r²SCAN run on Ag10PtAu (Fmmm), +1.5% biaxial strain in the (100) plane finished: d_max from Au to its first coordination shell = 2.938 Å, (100) out-of-plane strain = -1.320 %
SOGGA11-X run on Cu2TlBSe4 (I-4, tetragonal) (remark: doubtful: it includes the strain energy of another functional's geometry) finished: energy of mixing ΔE_mix (reference states: CuBSe2 and CuTlSe2, both in space group I-42d) = 19.50 meV atom⁻¹
PBEsol run on YHfPt4Zn2 (P-6m2, hexagonal) finished: room-temperature resistivity = 19.4 μΩ cm
r²SCAN run on InAl2PSb2 (P3m1, trigonal) finished: volume = 28.1 A^3/atom
PBEsol run on Sc2AlGa (P4/mmm) finished: bulk modulus B_0 = 81 GPa
DSH run on PtTeI2 (P21/m, monoclinic) finished: calculated energy gap = 1.13 eV
r²SCAN+SOC run on Nb2V2GeSi (P4mm, tetragonal) finished: average DOS within approximately ±0.2 eV of the Fermi level = 0.503 states/eV per atom
r²SCAN run on ordered Si1.5Ge0.5C3 (Cm, monoclinic) (remark: doubtful: the cell and its end members may not have kept one structure) finished: energy of mixing ΔE_mix (reference states: Si2C3 and Ge2C3, both in space group C2/m) = 3.477 meV atom⁻¹
r²SCAN run on Y2AlC (R-3m, rhombohedral) finished: formation energy = -0.39 eV atom⁻¹
WC run on Ta6PtAg (Pm-3) (remark: doubtful: the average over energy may be far from the value at the Fermi level itself, and can even change the other way) finished: average DOS within approximately ±0.2 eV of the Fermi level = 1.136 states/eV per atom
PBEsol run on NaAuF2 (P63/mmc, hexagonal) finished: volume = 12.9 A^3/atom
MACE-MPA-0 (machine-learned potential) run on Cd2Sn4Se5Te (P3m1, trigonal) (remark: without LO-TO splitting) finished: ω_max(Γ) = 146 cm⁻¹
HSE06 run on RbKBr2F2 (Cmcm, orthorhombic) finished: formation energy = -1.87 eV atom⁻¹
r²SCAN run on CaSiTeO6 (P-6c2, hexagonal), uniaxially strained by +4.5% along [0001] finished: a = 4.887 Å, length of lattice vector c = 10.74 Å, volumetric mass density = 4.362 g/cc, nearest-neighbor distance averaged over all atoms = 1.887 Å, min. Te–1NN distance = 1.923 Å, d_max from Te to its first coordination shell = 1.923 Å
PBEsol run on ordered In0.5Ga0.5Sn (P4/mmm, tetragonal) finished: lowest zone-centre optic mode frequency (negative when imaginary) = 41.18 cm⁻¹
PET-MAD-S 1.6 (machine-learned potential) run on ordered Rb1.5K0.5Se (P-4m2, tetragonal) (remark: without LO-TO splitting) finished: ω_max(Γ) = 119 cm⁻¹
PBEsol run on In6AlN7 (I-4m2) finished: Hill shear modulus = 58.50 GPa, modulus of elasticity (Hill average) = 154.5 GPa, single-crystal elastic constant C11 = 241.5 GPa, single-crystal elastic constant C12 = 67.38 GPa, single-crystal elastic constant C13 = 122.4 GPa, single-crystal elastic constant C33 = 183.6 GPa
HSE06 run on Ra2SrS3 (Immm, orthorhombic) (remark: without LO-TO splitting) finished: ω_max(Γ) = 211 cm⁻¹
HSE06 run on ZrPdSi2 (R-3m, rhombohedral) finished: elastic-constant Debye temperature T_D = 389.1 K
PBEsol run on Cd3Hg3S2Se4 (P-3m1) (remark: without LO-TO splitting) finished: ω_max(Γ) = 244 cm⁻¹
r²SCAN run on MgGa2Se2Te2 (C2), +1% biaxial strain in the (100) plane finished: static relative permittivity = 9.6
HSE06 run on Fe3Cu (P63/mmc, hexagonal) finished: total magnetic moment per atom = 2.30 μB per atom
r²SCAN run on Hf6Mn3NiIr2 (Immm, orthorhombic) finished: volumetric mass density = 14.32 g/cc, nearest-neighbor distance averaged over all atoms = 2.748 Å, a = 4.515 Å, b-axis length = 6.367 Å, length of lattice vector c = 13.55 Å, mean bond length at the Ir site for 8-fold coordination = 2.773 Å
B3PW91 run on K2NiF4-type Ca2SiO4, uniaxially strained by +0.8% along [110] finished: calculated lowest direct band-gap energy E_dir = 7.227 eV
PBEsol run on ZrTi2Pd (P4/mmm, tetragonal) finished: (ρλ)_avg over directions = 11.48 10⁻¹⁶ Ω m², product of resistivity and electron mean free path in the ab plane = 9.684 10⁻¹⁶ Ω m², ρλ along the c-axis = 18.28 10⁻¹⁶ Ω m², Poisson's ratio (Voigt–Reuss–Hill average) = 0.308, longitudinal acoustic velocity (polycrystalline average) = 5.385 km/s, transverse acoustic velocity v_T in polycrystalline form = 2.837 km/s
LDA run on Mo3Rh2Pt (P3m1, trigonal) finished: average DOS within approximately ±0.2 eV of the Fermi level = 1.028 states/eV per atom
HSE06 run on CuAgGaBO4 (I-4, tetragonal) (remark: doubtful: the cell and its end members may not have kept one structure) finished: energy of mixing ΔE_mix (reference states: Ag2GaBO4 and Cu2GaBO4, both in space group I-4) = 6.666 meV atom⁻¹
PBEsol run on In3Al3Sb2As4 (P3m1), -1% biaxial strain in the (11-20) plane finished: volume = 27.2 A^3/atom
LDA run on BeZn3S2Se2 (Amm2) finished: m_h* (harmonic average over directions) = 0.348 m_0
MS1 run on NaAg3SnSe4 (P-43m, cubic) finished: formation energy = -0.25 eV atom⁻¹
PBEsol run on ZrO (P-62m, hexagonal), at the lattice parameters of TiO finished: room-temperature resistivity = 10.8 μΩ cm
r²SCAN run on Cd2Sn2S3Se (Cm, monoclinic), at the lattice parameters of Pb2Sn2S3Se (remark: without LO-TO splitting) finished: ω_max(Γ) = 264 cm⁻¹